First-principles data

DFT-HSE06 predicts that GaZnAg6 (space group P-6m2, no. 187) has a N(E) within ~0.2 eV of E_F of 0.206 states/eV per atom.

DFT-r2SCAN gives Hf3Rh (space group Pm-3n) a N(E) within ~0.2 eV of E_F of 1.150 states/eV per atom.

r²SCAN+SOC predicts that NiAs-type BeTe (space group P63/mmc) has a N(E) within ~0.2 eV of E_F of 0.125 states/eV per atom.

DFT-r2SCAN gives AuTi4AsC2 (space group P-6m2, no. 187) a N(E) within ~0.2 eV of E_F of 0.672 states/eV per atom.

DFT-HSE06 predicts that Al2CuTi (space group P4/mmm, no. 123) has a N(E) within ~0.2 eV of E_F of 0.310 states/eV per atom and an average Fermi velocity of 6.383 10⁵ m/s.

GW (G0W0@PBE) predicts that B2 AlIr ((111)-plane biaxial strain: +1.5%, cell clamped out of plane) has a N(E) within ~0.2 eV of E_F of 0.254 states/eV per atom.

OFR2 gives Ru5CoNi2 (space group I4/mmm) (at 4 GPa) a N(E) within ~0.2 eV of E_F of 1.089 states/eV per atom, a spin polarization near the Fermi level of 1.48 % and a largest single-site spin moment (m_max) of 1.292 Bohr magnetons.

DFT-PBEsol predicts that Mg2Cu (space group Fm-3m) has a N(E) within ~0.2 eV of E_F of 0.457 states/eV per atom, an average Fermi velocity of 9.719 10⁵ m/s and a relative energy E_rel (reference: P-3m1 structure) of -25.98 meV/atom.